Al2Sr3N4 in Pnna, No. 52, (010) surface plane, terminated by a half layer of SrAl, with N beneath, from the bulk band edges
functional: r2SCAN
electron affinity χ: -0.61 eV

distrontium cerium oxide (Sr2CeO4) in Pbam, No. 55, (110) surface plane, Sr-terminated, with O beneath, from the bulk band edges
functional: HSE06
electron affinity χ: 0.40 eV

Cd2HgTe2Se in Cmc2_1, No. 36, (100) surface plane, HgSe-terminated, with Cd beneath, from the bulk band edges
functional: HSE06
electron affinity χ: 4.72 eV

CoCs2O3 in Cmce, No. 64, (021) surface plane, Cs-terminated, with O (out of CoO), Cs, O, Co (out of CoO), O and 2 O beneath, from the bulk band edges
functional: r²SCAN+U
electron affinity χ: 1.64 eV

rhombohedral lanthanum iron oxide, (10-11) surface plane, terminated by a half layer of LaO, with O beneath, from the bulk band edges
functional: r²SCAN+U
electron affinity χ: 2.11 eV

GaAl2P3 in Cc, (101) surface, ending in GaAl2P3 over GaAl2P3, from the bulk band edges
functional: r2SCAN
electron affinity χ: 3.91 eV

ZnHgTe2 in I-42d, No. 122, (110) surface plane, Te-terminated, with HgZn beneath, from the bulk band edges
functional: r²SCAN+rVV10
electron affinity χ: 4.61 eV

Ti2La2SiO9 in C2/m, No. 12, (100) surface plane, O-terminated, with La beneath, from the bulk band edges
functional: HSE06
electron affinity χ: 2.96 eV

ferric iodate (Fe(IO3)3) in P6_3, No. 173, (11-20) surface plane, terminated by a half layer of Fe, with O beneath, from the bulk band edges
functional: HSE06
electron affinity χ: 4.80 eV

Ba2Cu2HfSe5 in C2/m, (10-1) surface, ending in Cu over Se, from the bulk band edges
functional: HSE06
electron affinity χ: 4.29 eV

Sn4AuK3 in Pmmn, No. 59, (110) surface plane, terminated by a half layer of K, with K and Sn beneath, from the bulk band edges
functional: r2SCAN
electron affinity χ: 2.15 eV

Ge8Se7S in P-1, No. 2, (-112) surface plane, Se3S-terminated, with 4 Se beneath, from the bulk band edges
functional: HSE06
electron affinity χ: 4.03 eV

Zn4Te3Se in P-43m, (110) surface, ending in Zn2TeSe over Zn2Te2, from the bulk band edges
functional: r²SCAN+rVV10
electron affinity χ: 3.86 eV

yttrium dititanate (Y2Ti2O7) in C2/m, No. 12, (110) surface plane, O-terminated, with O and Y beneath, from the bulk band edges
functional: r2SCAN
electron affinity χ: 2.76 eV

Sr2CaB2O6 in C2/m, No. 12, (20-1) surface plane, O-terminated, with B beneath, from the bulk band edges
functional: r2SCAN
electron affinity χ: 1.23 eV

BiNiLa in F-43m, No. 216, (111) surface plane, La-terminated, with Ni beneath, from the bulk band edges
functional: HSE06
electron affinity χ: 2.18 eV

VCsF4 in P2/c, No. 13, (010) surface plane, Cs-terminated, with Cs and 4 F beneath, from the bulk band edges
functional: r²SCAN+U
electron affinity χ: 1.61 eV

Cs2TcF6 in P-3m1, (10-10) surface, ending in Cs over F, from the bulk band edges
functional: r2SCAN
electron affinity χ: 2.08 eV

InSb2S4F in C2/m, (001) surface, ending in SbS over S, from the bulk band edges
functional: HSE06
electron affinity χ: 3.68 eV

MgCa3Te4 in P4/mmm, No. 123, (111) surface plane, CaTe-terminated, with CaTe and MgTe beneath, from the bulk band edges
functional: r²SCAN+rVV10
electron affinity χ: 2.85 eV

Ba2ZnS3 in Pnma, (100) surface, ending in Ba over S (out of ZnS), half a plane of Ba, S, Zn (out of ZnS) and S, from the bulk band edges
functional: HSE06
electron affinity χ: 0.27 eV

Na3GaF6 in P21/c, (10-1) surface, ending in F over F, F and Na, from the bulk band edges
functional: HSE06
electron affinity χ: 1.82 eV

cesium tetrathiotungstate (Cs2WS4) in Pnma, No. 62, (100) surface plane, CsS-terminated, with CsS2 beneath, from the bulk band edges
functional: r²SCAN+rVV10
electron affinity χ: 2.91 eV

SrCaYRuO6 in Pc, (011) surface, ending in half a plane of Y over CaO, from the bulk band edges
functional: HSE06
electron affinity χ: 1.42 eV

Au2BaGeSe4 in I222, No. 23, (001) surface plane, AuSe2-terminated, with BaGe beneath, from the bulk band edges
functional: r²SCAN+rVV10
electron affinity χ: 4.30 eV

orthorhombic scandium(III) molybdate, (010) surface plane, terminated by 4 O, with Mo and 2 Mo beneath, from the bulk band edges
functional: r2SCAN
electron affinity χ: 5.76 eV

BeZn3Te4 in P-43m, No. 215, (110) surface plane, Te-terminated, with 2 Zn beneath, from the bulk band edges
functional: r²SCAN+rVV10
electron affinity χ: 3.08 eV

MgZnO2 in I-42d, (101) surface, ending in half a plane of O over Mg, O and Zn, from the bulk band edges
functional: HSE06
electron affinity χ: 3.25 eV

SrSiS3 in C2/m, No. 12, (11-1) surface plane, S-terminated, with S and SiS beneath, from the bulk band edges
functional: r2SCAN
electron affinity χ: 3.23 eV

AgDySe2 in P2_12_12_1, No. 19, (010) surface plane, Se-terminated, with Se and DyAg beneath, from the bulk band edges
functional: r2SCAN
remark: 4f levels left out
electron affinity χ: 4.44 eV

VTbO3 in Pnma, No. 62, (100) surface plane, terminated by 2 O, with Tb beneath, from the bulk band edges
functional: r²SCAN+U
remark: 4f levels left out
electron affinity χ: 3.21 eV

zinc tungsten oxide (ZnWO4) in P2_1/c, No. 14, (001) surface plane, O-terminated, with O and ZnW beneath, from the bulk band edges
functional: r2SCAN
electron affinity χ: 6.33 eV